Calculated properties

Formula & Space group & Case & Method & Remark & Result \\
\hline
Ca$_3$Pt$_7$Al$_2$ & C2/m & neutral missing Ca atom (16-fold site), 36-atom cell, μ$_i$ = μ$_i$(pure element) & DFT (PBEsol) & doubtful: a label or description may not fit the structure that was computed & formation energy 2.7 eV \\
Nb2V2C3 & R3m & Ta substituting for Nb (6-fold site), 1 in 8 & SevenNet-l3i5 (machine-learned potential) & - & substitution energy -0.3 eV \\
Zn$_3$Al$_2$Sn$_3$N$_8$ & P$\bar{4}$ & neutral Al self-interstitial, supercell size: 32 atoms & SG4 & - & calculated largest E$_g$ near the Fermi energy 0.287 eV; calculated electronic gap between occupied and empty levels 0.000 eV \\
ScInS2 & P63/mmc & P substituting for S, 1 in 16 & HSE06 hybrid DFT & doubtful: the cells may differ in a second way, such as a distortion that only some of them made, so their differences needn't come from the stated change & calculated largest E$_g$ near the Fermi energy 1.140 eV; calculated electronic gap between occupied and empty levels 0.000 eV \\